Q: What does r2SCAN+rVV10 give for tetragonal Cs1 S4 Y1(001) surface (P4/nbm) (remark: may be polar)?
A: The E_surf is 1.00 J/m².

Q: What does DFT-r2SCAN give for the (010) surface of Ta3Nb8SbO28F4 (Cmmm)?
A: The E_surf is 0.64 J/m².

Task: estimate the DFT-r2SCAN result for trigonal C1 Cr1 Ge1 V1(10-11) surface (P-3m1) (non-spin-polarized).
Answer: E_surf 1.78 J/m²

Task: estimate the r2SCAN+rVV10 result for monoclinic Mo1 S6 Ta2(001) surface (Cm).
Answer: E_surf 0.20 J/m²

Q: What does r2SCAN+rVV10 give for monoclinic Bi2 Br3 I6 Rb3(101) surface (P21/c)?
A: The E_surf is 0.19 J/m².

Q: What does r2SCAN+rVV10 give for rhombohedral C1 S14(11-20) surface (R-3m)?
A: The E_surf is 0.15 J/m².

Q: What does DFT-r2SCAN give for the (311) surface of CdAl2Se4 (Fd-3m)?
A: The E_surf is 0.46 J/m².

Q: What does r2SCAN+rVV10 give for inverse perovskite Ca3TlN(110) surface?
A: The E_surf is 0.99 J/m².

Task: estimate the DFT-r2SCAN result for triclinic Nb5 Ta2 Ti4(013) surface (P-1).
Answer: E_surf 2.26 J/m²

Q: What does DFT-r2SCAN give for monoclinic Cu1 In1 Mg1 Te3(010) surface (Cm)?
A: The E_surf is 0.35 J/m².

Q: What does DFT-r2SCAN give for monoclinic Rh2 Th5(20-1) surface (C2/c)?
A: The E_surf is 1.18 J/m².

Q: What does r2SCAN+rVV10 give for the (112) surface of C2N2S (Cmce)?
A: The E_surf is 0.14 J/m².